{"formula": "substrate-free ZrO₂ film 8 cation layers thick, cut parallel to the (101) plane of the tetragonal P42/nmc crystal", "case": "Miller indices refer to a 3.6 × 3.6 × 5.2 Å cell, 4 O per 45 Å² cell on each surface replaced by 2 F each", "xc": "r2SCAN+rVV10", "remark": "not checked against measurements; it may have no barrier to the lower form; only metastable", "surface stress along the cell's 7.19 Å edge (positive if tensile) [N/m]": -3.10, "surface stress perpendicular to the cell's 7.19 Å edge (positive if tensile) [N/m]": -1.29, "magnitude of the shear surface stress along the cell's 7.19 Å edge [N/m]": 0.05}